Computed values

## tetragonal ordered Hf₀.₂₅Zr₀.₇₅Fe [P4/mmm]
r2SCAN results
wavelength of the reflectance dip: 460 nm
dip reflectivity R_dip: 50 %

## orthorhombic TcO₂F [Imma]
r2SCAN results
wavelength of the reflectance dip: 430 nm
dip reflectivity R_dip: 11 %

## hexagonal IrMg₂Si [P6₃/mmc]
r2SCAN results
wavelength of the reflectance dip: 670 nm
dip reflectivity R_dip: 47 %

## Y2Rh5InGe2 [P4/mbm]
r2SCAN results
wavelength of the reflectance dip: 400 nm
dip reflectivity R_dip: 39 %